## zinc-blende AsGa (F-43m, No. 216)
HSE06 hybrid DFT results
theoretical electronic band gap: 1.3 eV
experiment: band gap 1.43 eV (sphalerite, at Γ)

## Al14O33Sr12 (P1, No. 1)
HSE06 hybrid DFT results
theoretical electronic band gap: 4.0 eV

## N2WZn (P63mc, No. 186)
r2SCAN meta-GGA results
theoretical electronic band gap: 0.1 eV

## Cs8FH7S4Se3 (Pm, No. 6)
HSE06 hybrid DFT results
theoretical electronic band gap: 4.2 eV

## CaScAl3O7 (P21)
HSE06 hybrid DFT results
theoretical electronic band gap: 5.9 eV

## MgNiO2 (P4/mmm)
HSE06 hybrid DFT results
theoretical electronic band gap: 4.7 eV

## Nb4Ni14PbSb2 (I4/mmm, No. 139)
r2SCAN meta-GGA results
theoretical electronic band gap: 0.0 eV

## Bi13O24Tm3 (R3, No. 146)
HSE06 hybrid DFT results
remark: 4f levels left out
theoretical electronic band gap: 3.4 eV

## MgAl28O42 (P3)
HSE06 hybrid DFT results
theoretical electronic band gap: 2.4 eV

## C2OPb2Ti4 (P-3m1, No. 164)
r2SCAN meta-GGA results
theoretical electronic band gap: 0.0 eV

## As2BaPb2 (R-3m, No. 166)
rev-vdW-DF2 results
theoretical electronic band gap: 0.0 eV

## BeScAlO4 (Pnma)
HSE06 hybrid DFT results
theoretical electronic band gap: 6.3 eV

## Bi2Se4Sr (R-3m, No. 166)
vdW-DF-cx results
theoretical electronic band gap: 0.5 eV

## S6ScTi3 (P-1, No. 2)
r2SCAN meta-GGA results
theoretical electronic band gap: 0.0 eV

## Al7As5Se3 (Pmc21, No. 26)
HSE06 hybrid DFT results
theoretical electronic band gap: 2.7 eV

## O6Pb2Zr (Pbcn, No. 60)
r2SCAN meta-GGA results
theoretical electronic band gap: 1.3 eV